Computed values

r2SCAN+rVV10 gives 1L-MoSTe/1L-ZrS2 (remark: unreliable, as it has next to no gap) an E_bind of 16.5 meV Å⁻², a vertical distance between the layers of 3.60 Å and an interface dipole Δ of -0.576 eV.
r2SCAN+rVV10 gives 1L-MoTe2/1L-BiTeCl (remark: unreliable, as it has next to no gap) an E_bind of 12.1 meV Å⁻², a vertical distance between the layers of 3.53 Å and an interface dipole Δ of -0.0643 eV.
r2SCAN+rVV10 gives 1L-MoxW1−xSe2 (x = 0.25)/1L-ZrSe2 an E_bind of 15.8 meV Å⁻², a vertical distance between the layers of 3.46 Å and an interface dipole Δ of -0.0987 eV.
r2SCAN+rVV10 predicts that CdI2 on HfNBr has an E_bind of 11.3 meV Å⁻², a vertical distance between the layers of 3.66 Å and an interface dipole Δ of 0.0218 eV.